Calculated properties

Crystal & Space group & System & experiment & Functional & Surface formation energy [J/m2] \\
\hline
hexagonal ErOs$_{2}$ & P6$_{3}$/mmc & (0001) slab, terminated by a half layer of Os, with Er beneath & - & r2SCAN meta-GGA & 2.34 \\
triclinic Hf$_{7}$ZrO$_{16}$ & P-1 & (11-3) slab, terminated by 4 O, with 4 O and 4 O beneath & - & r2SCAN meta-GGA & 1.25 \\
hexagonal Pr$_{5}$Sn$_{3}$ & P6$_{3}$/mcm & (10-11) slab, terminated by a half layer of Pr, with Sn, Pr, PrSn, Pr, Sn and 2 Pr beneath & - & r2SCAN meta-GGA & 0.94 \\
Y10In3Sn3 & P-62m & (10-11) surface, ending in half a plane of YIn over Y & - & r2SCAN meta-GGA & 1.19 \\
hexagonal ScMn$_{6}$Ge$_{6}$ & P6/mmm & (10-11) slab, terminated by 2 Ge, with 3 Mn beneath & - & r2SCAN meta-GGA & 1.47 \\
cubic Ti$_{3}$AuH$_{3}$ & Pm-3n & (211) slab, TiH-terminated, with TiAuH beneath & - & r2SCAN meta-GGA & 1.72 \\
orthorhombic SrGeOSe$_{2}$ & P2$_{1}$2$_{1}$2$_{1}$ & (001) slab, Se-terminated, with Sr beneath & - & r2SCAN meta-GGA & 0.45 \\
tetragonal Ta$_{3}$P & P4$_{2}$/n & (110) slab, Ta-terminated, with 2 Ta beneath & - & r2SCAN meta-GGA & 2.23 \\
monoclinic SrNb$_{2}$O$_{6}$ & C2/m & (010) slab, SrNb$_{2}$O$_{6}$-terminated, with SrNb$_{2}$O$_{6}$ beneath & - & r2SCAN meta-GGA & 0.92 \\
tetragonal BaLa$_{2}$ZnO$_{5}$ & I4/mcm & (112) slab, terminated by a half layer of Zn$_{2}$O$_{2}$, with O beneath & - & r2SCAN meta-GGA & 0.98 \\
triclinic La$_{6}$SnO$_{12}$ & P-1 & (111) slab, terminated by 3 O, with O beneath & - & r2SCAN meta-GGA & 0.67 \\
monoclinic BiInSe$_{2}$ & C2/m & (100) slab, terminated by a half layer of Bi, with a half layer of Bi and 2 Se beneath & - & r2SCAN+rVV10 & 0.38 \\
monoclinic TlTi$_{5}$Se$_{8}$ & C2/m & (20-1) slab, terminated by a half layer of Tl, with Se beneath & - & r2SCAN meta-GGA & 0.23 \\
δ-Cr & - & (111) slab, terminated by a half layer of Cr, with Cr beneath & Cr (bcc, Im-3m): mean surface energy 2.2 J/m² & r2SCAN meta-GGA & 3.93 \\
KNbO3 & Amm2 & (100) surface, ending in half a plane of KO over NbO2 & - & r2SCAN meta-GGA & 0.99 \\
cubic CoGa$_{4}$ & Im-3m & (110) slab, terminated by a half layer of Ga, with CoGa$_{2}$ beneath & - & r2SCAN meta-GGA & 0.84 \\
orthorhombic MgCuP & Pnma & (210) slab, P-terminated, with Mg beneath & - & r2SCAN meta-GGA & 0.75 \\
orthorhombic RhPdP & Pnma & (101) slab, Pd-terminated, with P beneath & - & r2SCAN meta-GGA & 1.49 \\
Sr3BCNCl2 & Pnma & (201) surface, ending in SrCl (out of Sr2CCl) over N, SrB, SrC (out of Sr2CCl) and CCl & - & r2SCAN meta-GGA & 0.63 \\
orthorhombic CaPtSi & Pnma & (101) slab, terminated by 2 Ca, with Pt beneath & - & r2SCAN meta-GGA & 0.78 \\
monoclinic Ca$_{4}$Nb$_{2}$O$_{9}$ & P2$_{1}$/c & (10-1) slab, O-terminated, with CaO$_{2}$ beneath & - & r2SCAN meta-GGA & 1.43 \\
LaSn3S6 & P21/m & (100) surface, ending in Sn over S & - & r2SCAN+rVV10 & 0.29 \\
triclinic Sc$_{2}$V$_{3}$O$_{8}$ & P-1 & (01-1) slab, O-terminated, with O and ScV beneath & - & r2SCAN+U & 1.26 \\
triclinic C$_{9}$H$_{11}$Cu$_{2}$N$_{15}$ & P-1 & (001) slab, HN-terminated, with N beneath & - & r2SCAN+rVV10 & 0.24 \\
tetragonal Hf$_{2}$NiRuSb$_{2}$ & I-42d & (110) slab, Hf$_{2}$NiRuSb$_{2}$-terminated, with Hf$_{2}$NiRuSb$_{2}$ beneath & - & r2SCAN meta-GGA & 1.77 \\
orthorhombic Ti$_{3}$CN$_{2}$ & Immm & (011) slab, terminated by a half layer of Ti, with N, Ti and C beneath & - & r2SCAN meta-GGA & 2.75 \\
Ba1 Ca1 Ge1 S4(101̄) surface & #11 & Ca termination above 3 S & - & r2SCAN+rVV10 & 0.40 \\
InWO4 & Cmmm & (010) surface, ending in O over InWO2 & - & r2SCAN+U & 0.90 \\
orthorhombic Ba$_{2}$TmInSe$_{5}$ & Cmc2$_{1}$ & (010) slab, Se-terminated, with InSe beneath & - & r2SCAN+rVV10 & 0.52 \\
BiScO4 & Cmmm & (311) surface, ending in O over O and BiSc & - & r2SCAN meta-GGA & 0.86 \\
InIrO4 & P21/c & (11-1) surface, ending in O over O and O & - & r2SCAN meta-GGA & 1.10 \\
hexagonal Hf$_{9}$Mo$_{4}$Si & P6$_{3}$/mmc & (0001) slab, terminated by a half layer of Mo, with 3 Hf beneath & - & r2SCAN meta-GGA & 2.55 \\